HgSe2Zn in Cm, +2% [001] uniaxial strain, lateral dimensions fixed | MACE-MPA-0 (machine-learned potential) | total energy per atom referenced to zero strain: 2.382 meV/atom | uniaxial tensile stress (negative in compression): 1.392 GPa
Ta4AlW5 in P4/mmm, -0.5% biaxial strain in the (001) plane | SevenNet-0 (machine-learned potential) | total energy per atom referenced to zero strain: 0.455 meV/atom | average of the two in-plane principal stresses (tension taken as positive): -0.842 GPa
AlCo7 in Fm-3m, +1.5% [001] uniaxial strain | MEAM (force field) | total energy per atom referenced to zero strain: 0.961 meV/atom | uniaxial tensile stress (negative in compression): 1.761 GPa
Al2Cu2S3Se in C2, +2% [010] uniaxial strain, lateral dimensions fixed | SOGGA | total energy per atom referenced to zero strain: 2.454 meV/atom | uniaxial tensile stress (negative in compression): 2.238 GPa
AsCuO4Pb in P-1, (001) biaxial strain, ε = -1.5% | r²SCAN | total energy per atom referenced to zero strain: 2.112 meV/atom | average of the two in-plane principal stresses (tension taken as positive): -1.554 GPa
As4Ga3In2N in R3m, +3% (0001) biaxial strain, out-of-plane dimension fixed | HSE06 | total energy per atom referenced to zero strain: 21.32 meV/atom | average of the two in-plane principal stresses (tension taken as positive): 4.741 GPa
magnesium orthosilicate in P-3m1, +1.2% [1-100] uniaxial strain | rigid-ion Morse (force field) | total energy per atom referenced to zero strain: 0.469 meV/atom | uniaxial tensile stress (negative in compression): 1.138 GPa
GeMg2SiSr2 in P4mm, -2.25% [110] uniaxial strain, lateral dimensions fixed | PET-OMAD-S (machine-learned potential) | total energy per atom referenced to zero strain: 3.602 meV/atom | uniaxial tensile stress (negative in compression): -2.111 GPa
Ge5N8Sn in F-43m, (001) biaxial strain, ε = -1.6% | BEEF-vdW | total energy per atom referenced to zero strain: 5.561 meV/atom | average of the two in-plane principal stresses (tension taken as positive): -5.066 GPa
Cd2HgMgS4 in Pm, -1.2% [001] uniaxial strain | MS-PBEl | total energy per atom referenced to zero strain: 0.628 meV/atom | uniaxial tensile stress (negative in compression): -0.579 GPa
Al2GaN4Sc in P3m1, -1.5% [0001] uniaxial strain | r²SCAN | total energy per atom referenced to zero strain: 2.214 meV/atom | uniaxial tensile stress (negative in compression): -3.806 GPa
SSc2Se2 in Immm, (001) biaxial strain, ε = -1.5% | PET-OMat-S+D3(BJ) (machine-learned potential) | total energy per atom referenced to zero strain: 5.220 meV/atom | average of the two in-plane principal stresses (tension taken as positive): -2.549 GPa
Cl6CsPbTl in P312, (11-20) biaxial strain, ε = -1% | r2SCAN+SOC | total energy per atom referenced to zero strain: 0.177 meV/atom | average of the two in-plane principal stresses (tension taken as positive): -0.072 GPa
w-BN in P63mc, -1.5% uniaxial strain along [11-20] | r²SCAN | total energy per atom referenced to zero strain: 4.253 meV/atom | uniaxial tensile stress (negative in compression): -14.97 GPa
trirutile Bi2MgO6, (001) biaxial strain, ε = +1% | PET-OMat-S (machine-learned potential) | total energy per atom referenced to zero strain: 1.527 meV/atom | average of the two in-plane principal stresses (tension taken as positive): 1.803 GPa
AsIn4P2Sb in P3m1, (0001) biaxial strain, ε = -2% | vdW-DF2 | total energy per atom referenced to zero strain: 7.303 meV/atom | average of the two in-plane principal stresses (tension taken as positive): -1.860 GPa